DFT results

Formula, Space group, Functional, Result
tetragonal LaCuGaGe2, "I-4m2, tetragonal", r²SCAN, Cu–Ge nearest-neighbor distance 2.55 Å; Ga–Ge nearest-neighbor distance 2.55 Å; La–Ge nearest-neighbor distance 3.23 Å
MgRh2Ir, Imm2, r²SCAN, volume 14.2 Å^3/atom
USnN, P4/nmm, HSE, computed VBM–CBM gap 0.00 eV
monoclinic La4PtAl, "P2_1/m, monoclinic", r²SCAN, ρλ figure of merit along the worst transport axis 24.4 ×10⁻¹⁶ Ω m²
Tl2AsCl5, I4mm, r2SCAN+rVV10, energy above the convex hull 25 meV atom⁻¹; cohesive energy per atom 2.83 eV/atom; density 4.85 g/cc; formation energy with SOC -0.996 eV/atom
orthorhombic RbH2SBr, "Pmma, orthorhombic", r2SCAN+rVV10, average Bader volume per Rb atom 29.1 Å^3; average Bader volume per H atom 6.4 Å^3; average Bader volume per S atom 33.8 Å^3; average Bader volume per Br atom 43.4 Å^3
tetragonal Nb5Se4, "I4/m, tetragonal", r²SCAN, DOS at EF 0.53 per eV per atom
MgCoRh2C, P4/mmm, r²SCAN, "ħω_p (intraband, unscreened) 2.40 eV; first (lowest) plasmon energy 16.23 eV; plasmonic quality factor −ε1/ε2 at 633 nm 0.22; solar absorptance αs (opaque) 43 %; light transmittance τv of a 10 nm layer 22 %; mean imaginary dielectric constant ε₂ due to interband transitions at wavelengths of 800 to 2500 nm 34"